Calculated properties

1. gaseous ScCl2(NMe2), name: dichloro(dimethylamido)scandium: ωB97X-D3(BJ) charge on the Sc atom from Hirshfeld population analysis (HPA) 0.69 e, Hirshfeld partial charge on each chlorine atom -0.28 e, q_Hirshfeld(NMe2) -0.13 e
2. gaseous ScEt2(NH2), name: amidodiethylscandium: ωB97X-D3(BJ) charge on the Sc atom from Hirshfeld population analysis (HPA) 0.59 e, stockholder (Hirshfeld) charge on each ethyl ligand -0.17 e, stockholder (Hirshfeld) charge on the amido ligand -0.26 e